Formula & Symmetry & System & Method & Remark & Result & lab value \\
\hline
Pb2OPo & P4/nmm, No. 129 & - & r2SCAN & - & E_form -0.70 eV atom⁻¹ & - \\
SrPO3 & I4/mmm & - & r2SCAN & - & CBM effective mass 0.33 mₑ & - \\
CsCl-type tin telluride & - & - & HSE12 & - & calculated VBM–CBM gap 0.00 eV & SnTe (rock salt): band gap = 0.18 eV (300 K, direct) \\
intermetallic UNiGa5 & P4/mmm, No. 123 & - & LDA & not the ground state & E_form -0.32 eV atom⁻¹ & - \\
CuIrI6 (copper iridium iodide) & C2/m, No. 12 & - & optPBE-vdW & doubtful: it includes the strain energy of another functional's geometry & E_form -0.39 eV atom⁻¹ & - \\
intermetallic NiAl4 & I4/m, No. 87 & +2.4% biaxial strain in the (001) plane, other dimensions held & LDA & - & electronic density of states near the Fermi level (within about 0.2 eV) 0.429 states/eV per atom & - \\
In4Al3N7 (indium aluminum nitride) & R3m, No. 160 & on the lattice of Sc4Al3N7 & PBEsol & - & hole effective mass (harmonic mean over directions) 0.646 mₑ & - \\
Cs3KRb2O6 (cesium potassium rubidium oxide) & Imm2, No. 44 & - & PBEsol & - & calculated Eg^dir 1.843 eV & - \\